{"compound": "CoSi2/Al0.67Sc0.33N/CoSi2 stack in short circuit ((0001)-oriented wurtzite film, Si-terminated (111) electrodes)", "system": "8 cation planes thick, ordered alloy with zigzag chains of the rarer cation, fluorite-type CoSi2 strained to fit the film, abrupt single-domain model, polarized from bottom to top, with one N moved from the film's outermost layer into the electrode at the bottom interface, one per 83 Å², neutral cell", "method": "r²SCAN+rVV10", "remark": "not checked against measurements; an electrode reconstructed", "distance from the moved N to the nearest Co (after relaxation) [Å]": 2.06}